First-principles data

Task: estimate the r2SCAN+rVV10 result for orthorhombic La₃Sb₂Se (space group Immm, No. 71).
Answer: electrons per atom (filled shells, La 5d) 2.0, electrons per atom (filled shells, La 4f) 0.2, band centre from the Fermi level (filled shells, La 4f) -2.03 eV, electrons per atom (filled shells, Sb 5s) 1.5, band centre from the Fermi level (filled shells, Sb 5s) -9.18 eV and electrons per atom (filled shells, Sb 5p) 3.7

Q: What does r²SCAN give for Li3AlN2 (space group Ia-3)?
A: The electrons per atom (filled shells, Al 3p) is 1.0, the band centre from the valence band top (filled shells, Al 3p) is -2.73 eV, the electrons per atom (filled shells, N 2p) is 4.8 and the band centre from the valence band top (filled shells, N 2p) is -1.57 eV.

Q: What does r²SCAN give for orthorhombic Rh₅Ge₂Si (space group Pbam, No. 55)?
A: The electrons per atom (filled shells, Rh 4d) is 8.4, the band centre from the Fermi level (filled shells, Rh 4d) is -2.93 eV, the electrons per atom (filled shells, Ge 4s) is 1.3, the band centre from the Fermi level (filled shells, Ge 4s) is -9.94 eV, the electrons per atom (filled shells, Ge 4p) is 2.6 and the band centre from the Fermi level (filled shells, Ge 4p) is -4.74 eV.

Task: estimate the r²SCAN result for tetragonal GaMg₃Ba₂Ge₄ (space group P4̄m2, No. 115).
Answer: electrons per atom (filled shells, Ge 4s) 1.7, band centre from the Fermi level (filled shells, Ge 4s) -8.25 eV, electrons per atom (filled shells, Ge 4p) 3.8 and band centre from the Fermi level (filled shells, Ge 4p) -2.20 eV

Task: estimate the r2SCAN+U result for Li4PbMnO6 (space group C2).
Answer: electrons per atom (filled shells, Pb 6s) 0.9, band centre from the valence band top (filled shells, Pb 6s) -6.85 eV, electrons per atom (filled shells, Pb 6p) 0.9, band centre from the valence band top (filled shells, Pb 6p) -3.42 eV, electrons per atom (filled shells, Mn 3d) 4.8 and band centre from the valence band top (filled shells, Mn 3d) -3.40 eV

Task: estimate the r2SCAN+rVV10 result for monoclinic KCs₂SbCl₆ (space group P2₁/c, No. 14).
Answer: electrons per atom (filled shells, Sb 5p) 1.9, electrons per atom (filled shells, Cl 3p) 5.6 and band centre from the valence band top (filled shells, Cl 3p) -2.10 eV

Q: What does r²SCAN give for hexagonal Ga₆Co₄La (space group P6̄m2, No. 187)?
A: The electrons per atom (filled shells, La 5d) is 2.3, the band centre from the Fermi level (filled shells, La 5d) is -2.61 eV, the electrons per atom (filled shells, La 4f) is 0.2, the band centre from the Fermi level (filled shells, La 4f) is -1.49 eV, the electrons per atom (filled shells, Co 3d) is 7.9 and the band centre from the Fermi level (filled shells, Co 3d) is -1.95 eV.

Q: What does r²SCAN give for cubic Ga₃U (space group Pm3̄m, No. 221)?
A: The electrons per atom (filled shells, Ga 4p) is 1.7 and the band centre from the Fermi level (filled shells, Ga 4p) is -2.88 eV.